With PBEsol ΔSCF on r2SCAN+rVV10 geometries, we obtain for an F atom (bonded to Al of the surface) of reacted SF4 (split into F2OS (with O from the slab, with no bond to the surface), HF (with H from the slab, with no bond to the surface) and F (on Al)) on a-Al₂O₃ (7.2 OH/nm²) (at a coverage of 0.90/nm²) (remark: its lab check passed, but had no case like this; one small patch, and a learned potential made the glass; the surface is metastable, as it has a lower form; other products may be lower) a F 1s binding energy (referenced to the vacuum level of the adsorbate-free surface, calibrated to one measured line) of 689.96 eV.